Simulation summary

a-InGaZnO<sub>4</sub> (low density, 5.24 g/cc), Ga atom (with a share of the trapped electrons; neighbours O at 1.93, 2.02 and 2.05 Å; nearest metal Zn at 2.47 Å; 1.67 Å from the defect) at an O vacancy holding one H (charge -1; as H on metal; the missing O was bonded to 2 Ga and 1 Zn; nearest metals Zn at 1.5 Å, Ga at 1.7 Å, Ga at 2.1 Å, In at 3.3 Å and In at 3.8 Å) by r²SCAN (remark: a learned potential made the glass; metals trap two of the electrons, and in HSE06 such forms are almost never as stable as charge +1) -> gain of s electrons in the atom's sphere (relative to the same atom without the defect) 0.24
amorphous Ga-Zn oxide (Ga:Zn = 1:5), Zn atom (with a share of the trapped electrons; neighbours O at 1.94, 2.00 and 2.16 Å; nearest metal Zn at 2.54 Å; 3.7 Å from the defect) at interstitial H (charge -1; as a hydroxyl; nearest metals Zn at 2.4 Å, Zn at 2.4 Å, Zn at 2.6 Å, Zn at 2.6 Å and Zn at 3.3 Å) by r²SCAN (remark: a learned potential made the glass; it may ionize in a larger cell; metals trap two of the electrons, and in HSE06 such forms are almost never as stable as charge +1; includes a lasting rearrangement of the glass) -> gain of s electrons in the atom's sphere (relative to the same atom without the defect) 0.05
amorphous Ga-Zn oxide (Ga:Zn = 1:1), Ga atom (with a share of the trapped electrons; neighbours O at 1.88, 1.92 and 2.00 Å; nearest metal Ga at 2.41 Å; 2.68 Å from the defect) at interstitial H (charge -1; as a hydroxyl; nearest metals Ga at 2.4 Å, Ga at 2.5 Å, Zn at 2.5 Å, Ga at 2.7 Å and Ga at 2.9 Å) by r²SCAN (remark: a learned potential made the glass; metals trap two of the electrons, and in HSE06 such forms are almost never as stable as charge +1; includes a lasting rearrangement of the glass) -> gain of s electrons in the atom's sphere (relative to the same atom without the defect) 0.08
In-Ga-Zn oxide (amorphous, 4:1:1 metal atomic ratio), In atom (with a share of the trapped electrons; neighbours O at 2.11, 2.23, 2.27 and 2.32 Å; nearest metal Zn at 2.53 Å; 2.53 Å from the defect) at interstitial H (charge -1; as a hydroxyl; nearest metals Zn at 2.3 Å, In at 2.5 Å, In at 2.6 Å, In at 2.6 Å and In at 2.8 Å) by r²SCAN (remark: a learned potential made the glass; it may ionize in a larger cell; metals trap two of the electrons, and in HSE06 such forms are almost never as stable as charge +1) -> gain of s electrons in the atom's sphere (relative to the same atom without the defect) 0.14
In-Ga-Zn oxide (amorphous, 5:1:3 metal atomic ratio), Zn atom (with a share of the trapped electrons; neighbours O at 1.97, 2.02 and 2.04 Å; nearest metal Zn at 2.51 Å; 1.67 Å from the defect) at an O vacancy (charge 0; the missing O was bonded to 2 In and 2 Zn; nearest metals Zn at 1.7 Å, Zn at 1.8 Å, In at 2.4 Å, In at 2.7 Å and Zn at 2.7 Å) by r²SCAN (remark: a learned potential made the glass) -> gain of s electrons in the atom's sphere (relative to the same atom without the defect) 0.06
In-Ga-Zn oxide (amorphous, 1:3:2 metal atomic ratio), In atom (with a share of the trapped electrons; neighbours O at 2.12, 2.18, 2.38 and 2.42 Å; nearest metal Ga at 2.64 Å; 2.2 Å from the defect) at an O vacancy holding one H (charge -1; as H on metal; the missing O was bonded to 1 In and 3 Ga; nearest metals Ga at 1.8 Å, Ga at 2.2 Å, In at 2.2 Å, Ga at 2.4 Å and Ga at 3.0 Å) by r²SCAN (remark: a learned potential made the glass; metals trap two of the electrons, and in HSE06 such forms are almost never as stable as charge +1; includes a lasting rearrangement of the glass) -> gain of s electrons in the atom's sphere (relative to the same atom without the defect) 0.15
In-Ga-Zn oxide (amorphous, 2:3:1 metal atomic ratio), Ga atom (with a share of the trapped electrons; neighbours O at 1.88, 1.89, 1.96 and 2.02 Å; nearest metal In at 2.63 Å; 1.99 Å from the defect) at an O vacancy (charge 0; the missing O was bonded to 1 In and 2 Ga; nearest metals In at 1.4 Å, Ga at 2.0 Å, Ga at 2.5 Å, Zn at 3.5 Å and Ga at 3.5 Å) by r²SCAN (remark: a learned potential made the glass) -> gain of s electrons in the atom's sphere (relative to the same atom without the defect) 0.07
In-Ga-Zn oxide (amorphous, 1:4:1 metal atomic ratio), In atom (with a share of the trapped electrons; neighbours O at 2.18, 2.19, 2.23 and 2.34 Å; nearest metal Ga at 2.60 Å; 2.74 Å from the defect) at interstitial H (charge -1; as a hydroxyl; nearest metals Ga at 2.4 Å, Ga at 2.4 Å, Ga at 2.5 Å, In at 2.7 Å and In at 2.9 Å) by r²SCAN (remark: a learned potential made the glass; metals trap two of the electrons, and in HSE06 such forms are almost never as stable as charge +1; includes a lasting rearrangement of the glass) -> gain of s electrons in the atom's sphere (relative to the same atom without the defect) 0.14
In-Ga-Zn oxide (amorphous, 5:1:6 metal atomic ratio), Zn atom (with a share of the trapped electrons; neighbours O at 1.97, 1.97 and 2.00 Å; nearest metal In at 2.56 Å; 2.48 Å from the defect) at an O vacancy holding one H (charge -1; as H on metal; the missing O was bonded to 2 In and 2 Zn; nearest metals Zn at 1.9 Å, In at 2.1 Å, In at 2.1 Å, Zn at 2.5 Å and In at 3.2 Å) by r²SCAN (remark: a learned potential made the glass; it may ionize in a larger cell; metals trap two of the electrons, and in HSE06 such forms are almost never as stable as charge +1) -> gain of s electrons in the atom's sphere (relative to the same atom without the defect) 0.05
indium gallium oxide (amorphous, 3 In per 1 Ga), Ga atom (with a share of the trapped electrons; neighbours O at 1.82, 1.88 and 2.00 Å; H at 1.55 Å; nearest metal Ga at 2.76 Å; 1.55 Å from the defect) at an O vacancy holding one H (charge -1; as H on metal; the missing O was bonded to 1 In and 2 Ga; nearest metals Ga at 1.7 Å, Ga at 1.9 Å, In at 2.0 Å, In at 3.2 Å and Ga at 3.2 Å) by r²SCAN (remark: a learned potential made the glass; it may ionize in a larger cell; metals trap two of the electrons, and in HSE06 such forms are almost never as stable as charge +1) -> gain of s electrons in the atom's sphere (relative to the same atom without the defect) 0.07
In-Ga-Zn oxide (amorphous, 3:1:1 metal atomic ratio), In atom (with a share of the trapped electrons; neighbours O at 2.10, 2.25, 2.28 and 2.29 Å; nearest metal In at 2.78 Å; 4.9 Å from the defect) at interstitial H (charge -1; as a hydroxyl; nearest metals Zn at 2.5 Å, Ga at 2.5 Å, Zn at 2.5 Å, In at 2.6 Å and In at 2.8 Å) by r²SCAN (remark: a learned potential made the glass; it may ionize in a larger cell; metals trap two of the electrons, and in HSE06 such forms are almost never as stable as charge +1; includes a lasting rearrangement of the glass) -> gain of s electrons in the atom's sphere (relative to the same atom without the defect) 0.14
amorphous In-Ga-Zn oxide (In:Ga:Zn = 2:1:3), Ga atom (with a share of the trapped electrons; neighbours O at 1.86, 1.90 and 1.98 Å; nearest metal In at 2.62 Å; 3.84 Å from the defect) at interstitial H (charge -1; as a hydroxyl; nearest metals Zn at 2.4 Å, Zn at 2.5 Å, In at 2.6 Å, In at 2.6 Å and In at 2.7 Å) by r²SCAN (remark: a learned potential made the glass; metals trap two of the electrons, and in HSE06 such forms are almost never as stable as charge +1; includes a lasting rearrangement of the glass) -> gain of s electrons in the atom's sphere (relative to the same atom without the defect) 0.12
In-Ga-Zn oxide (amorphous, 1:1:2 metal atomic ratio), Zn atom (with a share of the trapped electrons; neighbours O at 1.94, 2.02 and 2.02 Å; nearest metal In at 2.66 Å; 1.62 Å from the defect) at an O vacancy (charge 0; the missing O was bonded to 1 In, 1 Ga and 2 Zn; nearest metals Zn at 1.6 Å, In at 1.9 Å, Zn at 2.3 Å, Ga at 2.5 Å and Zn at 3.2 Å) by r²SCAN (remark: a learned potential made the glass; it may ionize in a larger cell; includes a lasting rearrangement of the glass) -> gain of s electrons in the atom's sphere (relative to the same atom without the defect) 0.06
amorphous In<sub>2</sub>O<sub>3</sub>, In atom (with a share of the trapped electrons; neighbours O at 2.14, 2.15, 2.17, 2.18 and 2.27 Å; nearest metal In at 3.12 Å; 2.39 Å from the defect) at an O vacancy (charge 0; the missing O was bonded to 3 In; nearest metals In at 1.9 Å, In at 2.4 Å, In at 3.1 Å, In at 3.7 Å and In at 3.8 Å) by r²SCAN (remark: a learned potential made the glass; the structure isn't a minimum in HSE06; it may ionize in a larger cell; includes a lasting rearrangement of the glass) -> gain of s electrons in the atom's sphere (relative to the same atom without the defect) 0.05
indium zinc oxide (amorphous, 1 In per 2 Zn), In atom (with a share of the trapped electrons; neighbours O at 2.14, 2.19, 2.31 and 2.33 Å; nearest metal Zn at 2.87 Å; 5.55 Å from the defect) at interstitial H (charge -1; as a hydroxyl; nearest metals Zn at 2.4 Å, Zn at 2.5 Å, In at 2.6 Å, In at 2.6 Å and In at 2.8 Å) by r²SCAN (remark: a learned potential made the glass; it may ionize in a larger cell; metals trap two of the electrons, and in HSE06 such forms are almost never as stable as charge +1; includes a lasting rearrangement of the glass) -> gain of s electrons in the atom's sphere (relative to the same atom without the defect) 0.11
amorphous In-Ga-Zn oxide (In:Ga:Zn = 2:1:1), In atom (with a share of the trapped electrons; neighbours O at 2.17 and 2.23 Å; nearest metal Ga at 3.01 Å; 3.64 Å from the defect) at an O vacancy holding one H (charge -1; as H on metal; the missing O was bonded to 1 In and 2 Ga; nearest metals Ga at 1.8 Å, In at 2.1 Å, Ga at 2.7 Å, In at 3.2 Å and Zn at 3.3 Å) by r²SCAN (remark: a learned potential made the glass; it may ionize in a larger cell; metals trap two of the electrons, and in HSE06 such forms are almost never as stable as charge +1; includes a lasting rearrangement of the glass) -> gain of s electrons in the atom's sphere (relative to the same atom without the defect) 0.34
amorphous In-Ga-Zn oxide (In:Ga:Zn = 10:1:1), In atom (with a share of the trapped electrons; neighbours O at 2.15, 2.17, 2.24 and 2.28 Å; nearest metal In at 3.05 Å; 2.03 Å from the defect) at an O vacancy (charge 0; the missing O was bonded to 4 In; nearest metals In at 2.0 Å, In at 2.0 Å, In at 2.5 Å, In at 3.0 Å and Zn at 3.4 Å) by r²SCAN (remark: a learned potential made the glass; it may ionize in a larger cell) -> gain of s electrons in the atom's sphere (relative to the same atom without the defect) 0.11
amorphous Ga-Zn oxide (Ga:Zn = 5:1), Ga atom (with a share of the trapped electrons; neighbours O at 1.86, 1.90 and 1.93 Å; nearest metal Ga at 2.80 Å; 1.54 Å from the defect) at an O vacancy (charge 0; the missing O was bonded to 2 Ga and 2 Zn; nearest metals Ga at 1.5 Å, Ga at 1.7 Å, Zn at 2.5 Å, Zn at 2.6 Å and Ga at 3.3 Å) by r²SCAN (remark: a learned potential made the glass) -> gain of s electrons in the atom's sphere (relative to the same atom without the defect) 0.06
In-Ga-Zn oxide (amorphous, 2:1:2 metal atomic ratio), Ga atom (with a share of the trapped electrons; neighbours O at 1.87, 1.87 and 1.97 Å; nearest metal Zn at 2.55 Å; 1.53 Å from the defect) at an O vacancy (charge 0; the missing O was bonded to 1 In, 1 Ga and 1 Zn; nearest metals Ga at 1.5 Å, Zn at 1.6 Å, In at 2.2 Å, Zn at 3.3 Å and Zn at 3.4 Å) by r²SCAN (remark: a learned potential made the glass) -> gain of s electrons in the atom's sphere (relative to the same atom without the defect) 0.08
In-Ga-Zn oxide (amorphous, 3:2:1 metal atomic ratio), Ga atom (with a share of the trapped electrons; neighbours O at 1.88, 1.92 and 1.94 Å; nearest metal In at 2.62 Å; 2.08 Å from the defect) at an O vacancy holding one H (charge -1; as H on metal; the missing O was bonded to 2 In, 1 Ga and 1 Zn; nearest metals Ga at 2.1 Å, In at 2.1 Å, Zn at 2.4 Å, In at 2.5 Å and In at 3.6 Å) by r²SCAN (remark: a learned potential made the glass; metals trap two of the electrons, and in HSE06 such forms are almost never as stable as charge +1; includes a lasting rearrangement of the glass) -> gain of s electrons in the atom's sphere (relative to the same atom without the defect) 0.09
In-Ga-Zn oxide (amorphous, 3:1:2 metal atomic ratio), In atom (with a share of the trapped electrons; neighbours O at 2.14, 2.18 and 2.28 Å; nearest metal Zn at 2.88 Å; 1.65 Å from the defect) at an O vacancy (charge 0; the missing O was bonded to 1 In and 3 Zn; nearest metals In at 1.7 Å, Zn at 2.0 Å, Zn at 2.3 Å, Zn at 2.5 Å and Zn at 3.4 Å) by r²SCAN (remark: a learned potential made the glass; it may ionize in a larger cell) -> gain of s electrons in the atom's sphere (relative to the same atom without the defect) 0.19
In-Ga-Zn oxide (amorphous, 4:2:3 metal atomic ratio), In atom (with a share of the trapped electrons; neighbours O at 2.15, 2.29 and 2.39 Å; nearest metal Zn at 2.67 Å; 1.36 Å from the defect) at an O vacancy (charge 0; the missing O was bonded to 1 In, 1 Ga and 1 Zn; nearest metals In at 1.4 Å, Zn at 1.9 Å, Zn at 2.7 Å, Ga at 3.1 Å and In at 3.4 Å) by r²SCAN (remark: a learned potential made the glass) -> gain of s electrons in the atom's sphere (relative to the same atom without the defect) 0.26
indium gallium oxide (amorphous, 1 In per 2 Ga), Ga atom (with a share of the trapped electrons; neighbours O at 1.87, 1.90 and 1.97 Å; nearest metal In at 2.75 Å; 1.62 Å from the defect) at an O vacancy (charge 0; the missing O was bonded to 2 In and 1 Ga; nearest metals Ga at 1.6 Å, In at 1.9 Å, In at 2.4 Å, Ga at 3.0 Å and Ga at 3.4 Å) by r²SCAN (remark: a learned potential made the glass) -> gain of s electrons in the atom's sphere (relative to the same atom without the defect) 0.09
indium gallium oxide (amorphous, 2 In per 1 Ga), In atom (with a share of the trapped electrons; neighbours O at 2.14, 2.18, 2.32, 2.33 and 2.36 Å; nearest metal Ga at 2.64 Å; 5.54 Å from the defect) at an O vacancy holding one H (charge -1; as H on metal; the missing O was bonded to 2 In and 1 Ga; nearest metals In at 1.8 Å, In at 2.2 Å, Ga at 2.9 Å, Ga at 3.2 Å and Ga at 3.2 Å) by r²SCAN (remark: a learned potential made the glass; it may ionize in a larger cell; metals trap two of the electrons, and in HSE06 such forms are almost never as stable as charge +1) -> gain of s electrons in the atom's sphere (relative to the same atom without the defect) 0.10